Calculated properties

Within r2SCAN+rVV10, orthorhombic LiPbF₃ (#62) is found to have a ΔE_f of -2.83 eV/atom.

Within r2SCAN, NaCo2Se2 (P-3m1) is found to have a net magnetization of 0.00 μB/atom.

Within r2SCAN, monoclinic YNi₃CuAl (#10) is found to have a ΔE_f of -0.45 eV/atom.

orthorhombic CaPtAl (#62) was studied in r2SCAN, where its bulk modulus B equals 90 GPa.

Li3Ni3CoO8 (R-3m) was studied in r2SCAN, where its ΔE_f equals -1.47 eV/atom.

tetragonal copper(II) gallate (#141) was studied in r2SCAN+rVV10, where its shear modulus μ equals 74 GPa and its elastic modulus equals 197 GPa.

Within r2SCAN, W3Al4Ge2 (C2) is found to have a calculated E_g of 0.00 eV.

Within r2SCAN, trigonal CaMn₂As₂ (#164) is found to have a maximum on-site magnetic moment of 4.05 μB, a spontaneous magnetization of 0.00 T and a min(E_non-FM) − E_FM of -329.1 meV per magnetic atom.

Within PBE, tetragonal HfRu₂P₂ (#139) is found to have a net magnetization of 0.00 μB/atom.

Within r2SCAN, monoclinic KGdGeS₄ (#4) is found to have an atomic volume of 25.9 Å³ per atom.

a (112̄0)-oriented hexagonal rhenium diboride surface (#194) was studied in PBE, where its work function equals 4.85 eV.

Within r2SCAN, tetragonal LaYSi₄ (#119) is found to have a ΔE_f of -0.63 eV/atom.

monoclinic HfSn₂O₆ (#3) was studied in r2SCAN, where its ΔE_f equals -2.43 eV/atom.

triclinic Pb₄HgS₅ (#1) was studied in r2SCAN+rVV10, where its D_calc equals 7.61 g/cm3 and its cohesive energy per atom equals 3.42 eV/atom.

Within HSE06, monoclinic Ru₂SeS₃ (#4) is found to have a calculated E_g^dir of 1.77 eV.

Within r2SCAN+D4, monoclinic BP₄S₃Br₃ (#11) is found to have a ΔE_f of -0.32 eV/atom.

Within r2SCAN+U, monoclinic FeClF (#4) is found to have a formation energy with respect to competing phases of 106 meV atom⁻¹.

Within r2SCAN, monoclinic Ba₂PbTeO₆ (#12) is found to have a net magnetization of 0.00 μB/atom.

Within a test of r2SCAN+U's magnetic order (no splitting calculated), orthorhombic NiMn₂(BO₃)₂ (#34) is found to have a HSE06-calculated average altermagnetic (AM) splitting of opposite-spin bands of 0.000 eV.

trigonal NaLiBeF₄ (#164) was studied in G0W0 from r2SCAN, where its G0W0-corrected r2SCAN minimum direct band gap equals 12.64 eV and its difference between the direct and fundamental band gaps (G0W0 from r2SCAN) equals 0.06 eV.

K4Na5Li3Bi4 (P-43m) was studied in PBE, where its ΔE_f equals -0.40 eV/atom.

rhombohedral Zr₃Be₅Zn (#155) was studied in r2SCAN, where its calculated E_g equals 0.00 eV.

Within r2SCAN+rVV10, trigonal Ca₃ZnMn₂N₄ (#156) is found to have a net magnetization of 0.01 μB/atom.

Within r2SCAN, LiClO2 (P42/ncm) is found to have a D_calc of 2.17 g/cm3, a formation energy with respect to competing phases of 256 meV atom⁻¹ and a cohesive energy per atom of 2.93 eV/atom.

Within r2SCAN, Li6GeS (I41/amd) is found to have a D_calc of 2.15 g/cm3, a formation energy with respect to competing phases of 80 meV atom⁻¹ and a cohesive energy per atom of 2.74 eV/atom.

Within HSE06, hexagonal caesium manganese chloride (#194) is found to have a spin-alignment-induced bandgap narrowing in HSE06 of 1.18 eV and a FM-state bandgap (HSE06) of 4.26 eV.

hexagonal LuAuO₂ (#194) was studied in r2SCANh, where its calculated E_g^dir equals 3.56 eV, its D_calc equals 10.75 g/cm3 and its formation energy with respect to competing phases equals 47 meV atom⁻¹.

Ba2MgF6 (Fm-3m) was studied in r2SCAN+rVV10, where its D_calc equals 5.27 g/cm3, its formation energy with respect to competing phases equals 57 meV atom⁻¹ and its cohesive energy per atom equals 5.35 eV/atom.

Within r2SCAN+rVV10, monoclinic CaFeO(AsO₄) (#15) is found to have a ΔE_f of -2.13 eV/atom.

Within r2SCAN, rhombohedral LiMnSe₂ (#160) is found to have a maximum on-site magnetic moment of 3.87 μB, a spontaneous magnetization of 0.49 T, an absolute DOS spin polarization at E_F of 100 % and a min(E_non-FM) − E_FM of 40 meV per magnetic atom.

monoclinic CsFe(SeO₄)₂ (#12) was studied in r2SCAN+U, where its net magnetization equals 0.00 μB/atom.

Within HSEsol, orthorhombic BaPbHfO₄ (#62) is found to have a calculated E_g of 3.59 eV.